Computed values

orthorhombic GaAl3Sb3As in Pmm2, orthorhombic, (100) in-plane biaxial strain of +1.5%, no out-of-plane cell relaxation; r²SCAN; frequency of the lowest Γ-point optical mode (negative values denote imaginary frequencies): 66.42 cm^-1